Relaxed structures from a DFT study of interstitial C near the interface of amorphous Al2O3 on amorphous InGaZn4O7

They can include metastable forms and reference structures, such as a clean host or a free molecule. Learned potentials proposed many of the starting structures, and made any amorphous part.

A periodic cell (Al52CGa11In11O155Zn44, charge +1, net moment 1 μB), relaxed in r2SCAN:
274
Lattice="11 0 0 0 11 0 0 0 25.5228" pbc="T T T"
O 2.163 0.344 0.036
Al 3.603 1.361 0.129
Zn 0.526 1.327 0.236
O 8.573 7.786 0.154
Al 10.708 4.564 0.349
Zn 10.528 7.915 0.424
Zn 5.083 8.627 0.402
Ga 6.631 0.516 0.546
O 5.934 3.248 0.463
Zn 2.199 7.067 0.46
In 7.664 5.853 0.634
O 6.984 9.733 0.613
O 3.207 8.877 0.806
O 2.983 5.64 1.446
O 6.023 7.136 1.387
Zn 8.618 2.274 1.502
O 3.979 1.861 1.784
O 10.428 1.539 1.87
O 10.873 4.452 2.131
O 0.884 7.606 2.092
In 7.766 8.429 2.128
O 6.904 1.277 2.219
O 7.74 3.92 2.169
Zn 4.509 6.452 2.408
O 8.701 6.549 2.491
Zn 1.352 5.682 2.608
In 5.738 3.046 2.677
Zn 2.406 8.901 2.681
Zn 10.745 10.883 2.85
O 9.55 9.342 2.984
Ga 3.054 0.932 3.121
O 1.686 10.66 3.079
Zn 0.345 2.774 3.194
O 4.859 4.824 3.411
Zn 10.534 7.693 3.568
O 3.815 7.847 3.631
In 8.937 4.82 3.671
O 6.97 9.434 3.724
Zn 6.348 0.357 3.84
O 2.158 2.423 3.841
O 4.424 10.911 3.812
O 1.924 5.46 4.471
Zn 5.239 8.883 4.53
O 5.312 2.411 4.635
O 10.207 3.371 4.723
Ga 8.696 9.978 4.652
O 10.306 0.148 4.828
In 3.352 3.833 4.819
Zn 5.71 5.756 4.926
O 0.947 8.367 4.866
O 9.928 6.306 5.022
Zn 2.612 7.275 5.104
O 7.543 4.992 5.302
Zn 1.06 10.329 5.301
O 7.67 0.387 5.353
O 6.371 7.376 5.643
Zn 4.415 0.639 5.688
In 0.35 4.833 5.784
Zn 9.464 1.573 5.927
O 8.958 8.631 5.867
Ga 8.148 6.855 5.971
O 2.546 0.314 6.145
O 4.64 4.675 6.179
O 5.045 9.783 6.243
In 6.466 3.258 6.28
O 1.858 3.599 6.659
In 10.797 7.977 6.653
O 3.308 7.723 6.832
Zn 1.574 1.647 7.041
Zn 6.682 10.776 6.95
O 8.24 2.465 7.144
O 5.512 1.438 7.164
Zn 5.431 8.178 7.323
Zn 2.981 9.641 7.334
O 0.598 6.18 7.434
O 0.858 9.581 7.378
O 10.755 1.504 7.584
O 8.763 6.868 7.773
Zn 4.702 5.111 8.066
Zn 2.4 6.81 8.229
O 6.266 4.02 8.286
O 6.782 9.544 8.427
Zn 9.73 2.869 8.546
Ga 1.999 3.845 8.533
Zn 4.264 1.181 8.624
O 5.609 6.748 8.584
Zn 0.103 10.855 8.623
Zn 7.004 2.294 8.805
O 2.596 2.131 8.89
Zn 7.314 5.62 8.909
O 3.895 10.293 8.938
Zn 10.247 5.726 8.952
O 3.113 5.14 9.163
In 8.392 8.493 9.231
O 8.811 4.46 9.348
O 0.408 4.014 9.398
O 9.568 10.153 9.66
O 2.332 7.761 9.836
O 5.713 1.362 9.987
O 8.579 2.031 10.062
Zn 5.712 10.209 10.081
O 10.41 7.177 10.231
O 1.194 10.986 10.245
Zn 5.535 7.279 10.435
O 7.534 7.051 10.461
In 2.86 9.614 10.69
Ga 8.59 0.361 10.802
In 2.159 1.709 10.987
Ga 1.058 7.284 11.038
Ga 8.431 3.673 11.102
Zn 3.457 5.116 11.249
O 6.611 3.913 11.341
O 4.77 8.843 11.266
O 7.248 10.267 11.283
Ga 5.423 2.484 11.398
Zn 0.412 4.404 11.363
Zn 10.82 10.02 11.405
O 3.717 3.193 11.527
O 3.482 0.318 11.823
O 9.613 4.941 11.831
Zn 8.985 6.939 11.768
O 1.685 5.789 12.024
O 4.932 6.135 11.963
O 1.195 8.824 12.036
O 9.781 0.427 12.185
O 0.727 2.672 12.151
O 9.404 8.648 12.644
Zn 6.475 5.308 12.763
O 8.45 2.638 12.862
Zn 4.733 7.838 12.995
Zn 7.749 9.575 13.014
O 5.643 1.62 13.125
Ga 10.183 1.994 13.127
Al 4.125 0.538 13.419
O 8.003 6.227 13.606
Zn 0.012 8.597 13.678
Zn 9.663 5.27 13.783
O 2.99 7.539 13.849
Zn 4.304 3.281 14.026
Al 1.977 6.085 13.99
Ga 7.111 2.429 14.098
Zn 1.576 2.684 14.132
O 6.342 8.312 14.104
O 2.712 4.442 14.189
O 0.189 6.672 14.189
O 3.205 1.673 14.301
O 6.183 4.076 14.319
O 4.227 9.981 14.32
O 0.215 1.238 14.395
O 10.503 3.708 14.376
O 7.207 10.632 14.583
O 1.233 9.621 14.833
Al 2.854 8.922 14.916
Al 7.581 7.309 14.961
Al 5.787 9.754 15.235
Al 0.356 10.996 15.542
O 7.789 1.89 15.746
O 9.061 7.813 15.831
O 1.793 6.029 15.937
O 9.702 10.417 15.943
Al 8.12 0.182 15.956
Al 5.881 4.779 16.037
O 4.348 5.726 15.961
Al 0.145 6.723 16.018
O 4.576 3.272 16.134
Al 10.736 3.771 16.093
Al 2.944 4.47 16.09
O 1.478 3.268 16.225
O 6.857 6.362 16.241
O 5.32 0.161 16.528
O 10.079 5.413 16.564
O 3.191 8.418 16.565
O 6.368 8.901 16.689
O 7.366 4.144 16.982
Al 9.722 8.967 16.964
O 0.875 0.534 17.056
Al 4.815 1.79 17.057
O 0.32 8.193 17.055
O 9.832 2.854 17.227
Al 3.51 6.53 17.36
Al 1.595 2.002 17.488
Al 7.939 2.521 17.509
Al 8.505 5.387 17.501
O 7.725 0.024 17.709
Al 6.425 7.47 17.79
Al 1.911 8.66 17.789
O 3.262 1.526 17.887
O 3.041 4.774 17.863
Al 6.066 10.251 17.953
O 6.139 2.318 18.179
O 5.023 6.563 18.402
O 7.781 6.617 18.576
O 2.418 7.218 18.6
O 9.448 9.414 18.668
O 2.189 10.034 18.817
O 1.073 2.957 18.884
O 8.762 1.903 19.092
Al 10.17 3.074 19.074
O 9.153 4.58 19.073
O 5.982 8.831 19.073
Al 8.919 0.138 19.226
Al 3.297 0.344 19.204
O 5.051 0.114 19.302
Al 2.466 4.206 19.383
Al 5.701 3.118 19.668
O 3.892 3.142 19.982
O 6.434 4.706 20.057
O 1.128 5.295 20.053
Al 8.176 5.624 20.131
Al 5.175 5.963 20.052
O 0.708 8.401 20.141
Al 9.981 8.484 20.059
O 10.659 0.239 20.245
Al 2.019 6.98 20.304
Al 1.169 10.134 20.396
O 9.335 6.966 20.502
O 3.533 5.65 20.577
Al 5.026 8.685 20.561
O 7.729 10.824 20.555
O 2.429 0.439 20.761
Al 6.069 0.369 20.814
O 10.526 3.014 20.926
O 3.294 8.39 20.976
O 5.821 2.082 21.099
O 5.832 7.185 21.188
Al 0.598 4.321 21.382
Al 10.738 1.408 21.647
O 9.496 9.177 21.644
Al 4.108 2.656 21.727
O 5.297 10.019 21.672
O 2.232 3.701 22.002
O 8.31 5.538 22.063
O 1.825 6.673 22.123
Al 9.002 7.306 22.209
Al 8.379 10.481 22.218
O 0.949 10.059 22.343
Al 3.273 5.388 22.421
O 9.256 1.092 22.532
O 4.725 4.18 22.497
Al 2.345 0.318 22.556
O 3.925 1.198 22.748
Al 2.95 8.108 22.745
O 1.063 1.608 22.925
O 10.83 4.809 22.919
O 6.839 0.342 23.038
O 7.607 7.967 23.016
Al 5.934 7.303 23.081
O 4.191 6.858 23.152
O 7.684 3.339 23.256
Al 9.068 4.551 23.296
O 10.422 7.491 23.291
Al 6.222 4.355 23.357
Al 10.606 9.319 23.366
Al 5.061 10.633 23.392
O 3.245 9.886 23.502
Al 7.952 1.624 23.593
Al 0.834 6.374 23.651
Al 1.663 3.221 23.75
O 8.956 9.958 23.899
O 2.257 5.073 24.002
O 5.735 8.902 24.115
O 6.533 5.878 24.16
O 1.945 7.873 24.245
Al 7.682 8.927 24.565
O 3.051 2.76 24.796
Al 2.122 9.602 25.024
O 5.037 0.459 25.109
O 0.414 3.15 25.09
O 9.096 4.703 25.099
O 0.297 9.556 25.08
C 5.34 3.901 25.172
O 8.031 1.48 25.327
O 0.354 6.136 25.42
Zn 3.425 4.548 25.477

A periodic cell (Al52CGa11In11O155Zn44, charge +1, net moment 1 μB), relaxed in r2SCAN:
274
Lattice="11 0 0 0 11 0 0 0 25.5228" pbc="T T T"
Al 3.557 1.368 0.012
Zn 3.504 4.381 0.06
O 8.533 7.79 0.148
O 5.499 3.938 0.182
Zn 0.501 1.364 0.314
Zn 5.044 8.632 0.347
Ga 6.558 0.517 0.398
Al 10.634 4.61 0.427
Zn 2.211 7.012 0.412
Zn 10.484 7.918 0.469
O 6.964 9.758 0.547
In 7.525 5.849 0.666
O 3.169 8.868 0.766
O 2.965 5.613 1.438
O 5.965 7.231 1.405
O 3.959 1.885 1.657
Zn 8.695 2.255 1.838
O 6.915 1.364 1.998
O 10.484 1.552 2.027
O 7.778 3.94 2.137
O 0.87 7.63 2.111
In 7.733 8.483 2.104
O 10.813 4.514 2.216
In 5.704 3.22 2.277
Zn 4.447 6.524 2.39
O 8.576 6.581 2.507
Zn 1.346 5.727 2.614
Zn 2.396 8.924 2.644
Zn 10.811 10.846 2.905
Ga 3.081 0.978 3.043
O 9.549 9.363 2.96
O 1.735 10.701 2.99
Zn 0.385 2.821 3.272
O 4.859 4.891 3.339
Zn 10.54 7.748 3.6
O 3.804 7.925 3.627
O 6.959 9.62 3.636
In 8.955 4.873 3.666
O 4.444 0.025 3.806
Zn 6.348 0.648 3.818
O 2.221 2.464 3.816
O 5.628 2.521 4.337
Zn 5.285 8.966 4.449
O 1.952 5.498 4.471
Ga 8.652 10.027 4.609
In 3.414 3.896 4.716
O 10.304 0.148 4.848
O 10.209 3.388 4.766
Zn 5.761 5.761 4.838
O 0.939 8.4 4.908
O 9.977 6.335 5.006
Zn 2.622 7.339 5.101
O 7.694 0.462 5.341
O 7.59 5.056 5.31
Zn 0.988 10.317 5.412
O 6.355 7.412 5.559
Zn 4.325 0.545 5.684
In 0.383 4.856 5.786
O 8.934 8.648 5.788
Zn 9.469 1.587 5.939
Ga 8.125 6.894 5.933
O 4.695 4.654 6.105
O 2.485 0.272 6.202
In 6.501 3.245 6.18
O 5.081 9.782 6.204
O 1.88 3.617 6.661
In 10.737 7.955 6.669
O 3.301 7.748 6.849
Zn 6.669 10.83 6.907
O 5.418 1.486 7.015
Zn 1.584 1.686 7.051
O 8.235 2.466 7.16
Zn 5.404 8.185 7.262
O 0.797 9.544 7.443
Zn 2.898 9.622 7.414
O 0.605 6.18 7.451
O 10.763 1.514 7.598
O 8.798 6.936 7.736
Zn 4.727 5.127 7.99
O 6.293 4.051 8.21
Zn 2.392 6.81 8.235
O 6.784 9.62 8.409
Ga 2.02 3.862 8.533
O 5.639 6.772 8.535
Zn 4.283 1.211 8.57
Zn 9.752 2.886 8.553
Zn 0.09 10.877 8.653
Zn 7.041 2.369 8.801
O 2.61 2.145 8.896
Zn 7.334 5.635 8.871
O 3.893 10.327 8.932
Zn 10.279 5.735 8.976
O 3.161 5.149 9.135
In 8.368 8.536 9.199
O 8.828 4.484 9.341
O 0.439 4.026 9.421
O 9.562 10.163 9.69
O 2.368 7.76 9.849
O 5.734 1.405 9.928
O 8.607 2.056 10.077
Zn 5.719 10.24 10.066
O 10.449 7.176 10.254
O 1.198 10.99 10.265
O 7.553 7.074 10.43
Zn 5.545 7.287 10.398
In 2.874 9.626 10.694
Ga 8.594 0.385 10.821
In 2.178 1.716 10.987
Ga 8.454 3.691 11.111
Ga 1.095 7.284 11.057
Zn 3.489 5.124 11.224
O 4.79 8.85 11.244
O 6.629 3.918 11.328
O 7.231 10.318 11.305
Ga 5.439 2.485 11.381
Zn 0.44 4.409 11.388
Zn 10.819 10.007 11.425
O 3.738 3.204 11.526
Zn 9.001 6.953 11.747
O 3.523 0.33 11.804
O 9.635 4.953 11.838
O 4.959 6.15 11.941
O 1.724 5.787 12.041
O 1.218 8.827 12.052
O 9.788 0.428 12.205
O 0.742 2.668 12.163
O 9.422 8.649 12.654
Zn 6.487 5.309 12.759
O 8.465 2.652 12.873
Zn 4.748 7.851 12.976
Zn 7.76 9.581 13.014
O 5.66 1.623 13.111
Ga 10.195 1.996 13.138
Al 4.145 0.538 13.411
O 8.013 6.23 13.604
Zn 0.031 8.58 13.696
Zn 9.68 5.287 13.794
O 3.027 7.532 13.877
Zn 4.314 3.272 14.017
Al 2.021 6.075 14.016
Ga 7.12 2.43 14.101
Zn 1.584 2.685 14.142
O 6.351 8.319 14.097
O 2.724 4.429 14.223
O 0.241 6.662 14.233
O 3.208 1.669 14.275
O 6.184 4.075 14.315
O 4.238 9.984 14.323
O 0.214 1.252 14.426
O 10.523 3.723 14.385
O 7.213 10.637 14.589
O 1.252 9.623 14.837
Al 2.873 8.921 14.938
Al 7.577 7.308 14.962
Al 5.796 9.756 15.238
Al 0.379 10.995 15.555
O 7.8 1.89 15.751
O 9.051 7.812 15.829
O 9.72 10.419 15.947
Al 8.136 0.182 15.955
Al 5.893 4.763 16.04
O 4.354 5.689 16.002
O 1.845 6.009 16.007
O 4.587 3.241 16.135
Al 10.746 3.761 16.104
Al 2.977 4.416 16.131
Al 0.201 6.697 16.059
O 6.84 6.361 16.235
O 1.486 3.255 16.255
O 5.306 0.167 16.547
O 10.098 5.41 16.582
O 3.198 8.409 16.588
O 6.369 8.898 16.688
Al 9.736 8.954 16.947
O 7.39 4.141 16.961
O 0.919 0.513 17.07
Al 4.829 1.795 17.11
O 0.339 8.189 17.058
O 9.853 2.836 17.24
Al 3.483 6.483 17.381
Al 1.605 1.995 17.522
Al 7.939 2.521 17.519
Al 8.505 5.396 17.5
O 7.716 0.022 17.699
Al 6.383 7.454 17.785
Al 1.93 8.653 17.818
O 3.274 1.559 17.949
O 3.083 4.699 17.927
Al 6.052 10.253 17.953
O 6.153 2.349 18.215
O 4.996 6.533 18.437
O 7.739 6.598 18.577
O 2.392 7.177 18.616
O 9.451 9.407 18.64
O 1.097 2.934 18.933
O 2.241 10.018 18.854
O 5.871 8.826 19.041
O 8.762 1.886 19.099
Al 10.173 3.072 19.073
O 9.152 4.578 19.063
Al 8.899 0.113 19.205
O 5.073 0.189 19.32
Al 3.305 0.373 19.265
Al 2.502 4.174 19.464
Al 5.799 3.036 19.79
O 6.461 4.664 20.092
O 1.119 5.271 20.079
Al 8.173 5.61 20.134
Al 5.175 5.877 20.065
O 0.683 8.399 20.129
Al 9.957 8.503 20.052
O 10.642 0.22 20.22
O 4.012 3.009 20.181
Al 1.952 6.962 20.318
Al 1.149 10.134 20.39
O 9.296 6.992 20.466
Al 4.929 8.574 20.513
O 7.709 10.635 20.482
O 3.553 5.51 20.641
Al 6.072 0.215 20.829
O 2.36 0.454 20.777
O 10.493 3.035 20.912
O 3.212 8.286 20.961
O 6.33 2.005 21.134
O 5.798 7.134 21.17
Al 0.544 4.332 21.417
Al 10.663 1.417 21.606
O 5.126 9.923 21.595
O 9.527 9.165 21.666
Al 3.822 2.776 21.949
O 8.42 5.514 22.042
O 2.188 3.693 22.05
O 1.781 6.613 22.143
O 9.041 1.154 22.249
Al 9.007 7.275 22.193
Al 8.352 10.424 22.19
O 0.908 10.057 22.353
Al 3.264 5.409 22.525
Al 2.261 0.333 22.57
Al 7.444 1.856 22.565
O 3.902 1.176 22.682
Al 2.898 8.097 22.741
O 6.707 0.221 22.808
O 4.654 4.117 22.825
O 0.946 1.632 22.93
O 10.825 4.685 23.024
O 7.603 7.971 22.966
Al 5.933 7.258 23.053
O 4.164 6.882 23.157
O 10.4 7.459 23.293
Al 4.979 10.535 23.32
O 7.453 3.424 23.37
Al 8.954 4.549 23.381
Al 10.573 9.297 23.367
O 3.187 9.869 23.477
Al 0.802 6.357 23.699
Al 1.516 3.309 23.826
O 8.912 10.005 23.88
Al 5.968 4.283 24.01
O 2.243 5.102 24.079
O 5.714 8.889 24.064
O 6.492 5.933 24.195
O 1.894 7.87 24.233
Al 7.66 8.908 24.536
O 2.996 2.751 24.679
C 8.039 1.381 24.796
O 4.964 0.422 25.003
Al 2.06 9.592 25.015
O 9.039 4.745 25.146
O 0.24 9.537 25.083
O 9.058 1.767 25.291
O 0.442 3.21 25.266
O 2.104 0.353 25.486
O 0.31 6.158 25.464

A periodic cell (Al52CGa11In11O155Zn44, charge +2), relaxed in r2SCAN:
274
Lattice="11 0 0 0 11 0 0 0 25.5228" pbc="T T T"
O 2.119 0.423 0.091
Al 3.568 1.422 0.104
O 5.684 4.137 0.156
Zn 3.708 4.453 0.182
O 8.508 7.832 0.153
Al 10.62 4.601 0.406
Zn 2.161 7.047 0.357
Ga 6.557 0.443 0.481
Zn 10.444 7.929 0.48
Zn 4.959 8.595 0.45
In 7.449 5.746 0.69
O 3.095 8.86 0.783
O 6.712 9.634 0.764
O 2.955 5.679 1.417
O 5.931 7.133 1.398
O 4.02 1.946 1.725
Zn 8.731 2.229 1.697
O 10.505 1.556 1.937
O 6.954 1.368 1.998
O 7.816 3.897 2.112
O 0.812 7.652 2.059
O 10.825 4.51 2.179
In 7.693 8.388 2.202
In 5.768 3.196 2.358
Zn 4.425 6.508 2.452
O 8.542 6.506 2.461
Zn 1.325 5.741 2.593
Zn 2.346 8.913 2.689
O 9.544 9.353 2.926
Zn 10.795 10.882 2.861
Ga 3.087 0.982 3.074
O 1.732 10.698 3.062
Zn 0.383 2.792 3.208
O 4.847 4.853 3.352
Zn 10.545 7.766 3.619
O 3.794 7.935 3.63
In 8.97 4.831 3.661
O 6.971 9.601 3.691
O 4.47 0.029 3.801
Zn 6.394 0.625 3.843
O 2.214 2.466 3.815
O 5.72 2.485 4.369
O 1.943 5.507 4.444
Zn 5.271 8.971 4.472
Ga 8.685 10.023 4.614
O 10.232 3.37 4.734
In 3.371 3.898 4.75
O 10.32 0.141 4.816
Zn 5.763 5.738 4.861
O 0.965 8.393 4.883
O 9.984 6.316 4.962
Zn 2.631 7.318 5.117
O 7.601 5.043 5.3
O 7.725 0.436 5.376
Zn 1.032 10.328 5.35
O 6.368 7.398 5.551
Zn 4.36 0.56 5.684
In 0.377 4.845 5.769
O 8.976 8.617 5.753
Zn 9.487 1.57 5.937
Ga 8.143 6.878 5.928
O 4.697 4.629 6.107
O 2.515 0.282 6.177
In 6.533 3.233 6.197
O 5.064 9.774 6.223
O 1.887 3.614 6.643
In 10.765 7.961 6.67
O 3.32 7.725 6.849
Zn 6.678 10.807 6.921
O 5.447 1.47 7.033
Zn 1.595 1.671 7.04
O 8.264 2.462 7.163
Zn 5.43 8.168 7.27
O 0.612 6.17 7.43
O 0.833 9.55 7.41
Zn 2.938 9.62 7.382
O 10.778 1.501 7.584
O 8.815 6.926 7.724
Zn 4.731 5.1 7.997
O 6.299 4.028 8.215
Zn 2.402 6.797 8.232
O 6.788 9.572 8.398
Zn 9.764 2.872 8.549
Ga 2.021 3.848 8.522
O 5.645 6.743 8.532
Zn 4.288 1.198 8.572
Zn 0.105 10.86 8.634
Zn 7.049 2.344 8.801
O 2.614 2.133 8.887
Zn 7.335 5.616 8.876
O 3.901 10.313 8.93
Zn 10.277 5.723 8.959
O 3.161 5.131 9.13
In 8.381 8.511 9.211
O 8.83 4.469 9.338
O 0.439 4.01 9.408
O 9.575 10.147 9.669
O 2.362 7.74 9.846
O 5.739 1.38 9.929
O 8.618 2.035 10.069
Zn 5.718 10.213 10.055
O 10.442 7.159 10.243
O 1.2 10.973 10.254
O 7.552 7.048 10.429
Zn 5.547 7.267 10.392
In 2.873 9.607 10.682
Ga 8.602 0.362 10.804
In 2.172 1.698 10.978
Ga 1.088 7.263 11.05
Ga 8.451 3.667 11.101
Zn 3.482 5.104 11.214
O 4.787 8.829 11.238
O 6.626 3.891 11.323
O 7.244 10.28 11.275
Ga 5.435 2.461 11.375
Zn 0.436 4.377 11.377
Zn 10.826 9.989 11.409
O 3.733 3.182 11.536
Zn 9 6.923 11.745
O 3.509 0.309 11.804
O 9.635 4.923 11.831
O 4.953 6.124 11.93
O 1.713 5.76 12.029
O 1.215 8.805 12.047
O 9.783 0.393 12.201
O 0.733 2.638 12.169
Zn 6.478 5.283 12.748
O 9.416 8.619 12.651
O 8.455 2.618 12.862
Zn 4.736 7.821 12.961
Zn 7.76 9.558 12.992
O 5.64 1.605 13.112
Ga 10.181 1.96 13.136
Al 4.126 0.511 13.411
O 8.005 6.197 13.593
Zn 0.028 8.553 13.681
Zn 9.664 5.245 13.78
O 3.014 7.493 13.859
Zn 4.297 3.248 13.986
Al 1.999 6.04 13.995
Ga 7.109 2.409 14.086
Zn 1.568 2.639 14.136
O 6.354 8.299 14.074
O 2.7 4.39 14.209
O 0.218 6.628 14.212
O 3.196 1.634 14.296
O 6.183 4.054 14.313
O 4.226 9.948 14.313
O 0.183 1.218 14.444
O 10.485 3.683 14.399
O 7.2 10.631 14.566
O 1.245 9.587 14.846
Al 7.569 7.273 14.945
Al 2.865 8.877 14.923
Al 5.796 9.722 15.198
Al 0.351 10.947 15.56
O 7.786 1.877 15.749
O 9.037 7.76 15.834
Al 8.12 0.164 15.936
Al 5.883 4.751 16.027
O 4.33 5.656 15.989
O 1.817 5.97 15.985
Al 0.172 6.668 16.033
O 9.687 10.375 15.961
O 4.574 3.225 16.106
Al 10.721 3.728 16.111
Al 2.953 4.392 16.103
O 6.771 6.36 16.204
O 1.458 3.222 16.255
O 5.276 0.145 16.529
O 10.107 5.376 16.611
O 3.195 8.335 16.569
O 6.381 8.894 16.665
O 7.385 4.142 17.005
O 0.313 8.156 17.036
Al 9.704 8.906 16.965
O 0.872 0.477 17.084
Al 4.808 1.78 17.061
O 9.799 2.863 17.289
Al 3.485 6.452 17.363
Al 1.577 1.953 17.499
Al 7.902 2.488 17.512
Al 8.56 5.333 17.563
O 7.672 0.055 17.695
Al 6.391 7.427 17.745
Al 1.905 8.564 17.771
O 3.258 1.551 17.926
O 3.08 4.658 17.912
Al 6.031 10.226 17.911
O 6.107 2.345 18.198
O 4.99 6.535 18.438
O 7.765 6.588 18.54
O 2.348 7.093 18.588
O 9.403 9.418 18.642
O 2.279 9.944 18.765
O 1.063 2.88 18.922
O 5.904 8.817 19.022
O 8.75 1.855 19.141
Al 10.146 3.058 19.115
Al 8.824 0.081 19.172
Al 3.311 0.319 19.179
O 9.2 4.631 19.187
O 5.066 0.14 19.302
Al 2.454 4.08 19.396
Al 5.747 3.098 19.738
O 6.445 4.703 20.109
Al 5.17 5.923 20.082
O 0.627 8.313 20.063
O 3.961 3.074 20.191
O 1.164 5.147 20.157
Al 8.175 5.754 20.156
Al 9.946 8.747 20.187
Al 1.962 6.892 20.297
Al 1.3 9.98 20.315
O 10.673 10.995 20.272
Al 4.945 8.618 20.487
O 7.717 10.573 20.549
O 9.03 7.338 20.561
O 2.413 0.395 20.699
O 3.562 5.592 20.709
Al 6.057 0.214 20.797
O 3.224 8.328 20.852
O 6.318 2.012 21.024
O 10.503 2.892 20.953
O 5.825 7.19 21.182
Al 0.569 4.172 21.466
Al 10.623 1.242 21.613
O 5.165 9.93 21.646
Al 3.801 2.84 21.968
O 9.692 9.368 22.006
O 8.447 5.601 22.06
O 1.771 6.681 22.129
O 2.112 3.508 22.197
O 1.334 9.617 22.183
O 8.993 1.103 22.304
Al 8.928 7.349 22.301
Al 8.248 10.385 22.31
Al 7.442 1.933 22.395
Al 2.353 0.277 22.48
Al 3.334 5.606 22.547
Al 2.762 8.292 22.64
O 3.926 1.224 22.651
O 4.646 4.21 22.819
O 6.685 0.356 22.859
O 0.857 1.171 22.91
O 10.834 4.717 22.998
Al 5.876 7.436 23.023
O 7.612 8.34 22.962
O 4.107 7.113 23.147
O 7.491 3.423 23.32
O 10.374 7.395 23.309
Al 0.006 9.079 23.267
Al 8.992 4.563 23.356
Al 4.985 10.648 23.37
O 3.237 9.981 23.575
Al 0.79 6.323 23.658
Al 6.036 4.397 23.918
Al 1.685 3.507 23.989
O 6.528 6.076 24.039
O 2.314 5.222 24.073
O 5.675 8.957 24.147
O 1.76 7.998 24.183
O 8.559 10.351 24.324
Al 7.452 8.894 24.725
O 3.114 2.86 24.786
O 4.996 0.534 25.04
C 8.317 0.454 25.022
O 0.206 9.709 24.957
O 9.022 4.745 25.124
Al 2.079 9.706 25.067
O 9.212 1.295 25.206
O 0.433 3.213 25.187
O 0.306 6.151 25.428
Zn 0.319 1.229 25.504
